{"compound": "IrNiPb4", "space_group": "P4/mmm", "method": "r²SCAN", "density [g/cm³]": 12.57, "mean distance to the nearest neighbour [Å]": 2.839, "lattice constant a [Å]": 4.655, "lattice constant c [Å]": 6.581, "mean distance from the Pb site to its 10 nearest neighbours [Å]": 3.115}
{"compound": "AgCaSeBr", "space_group": "R3̄m, no. 166", "method": "HSE06+D3", "density [g/cm³]": 4.745, "mean distance to the nearest neighbour [Å]": 2.820, "lattice constant a [Å]": 4.306, "lattice constant c [Å]": 40.12, "mean distance from the Br site to its 3 nearest neighbours [Å]": 2.910}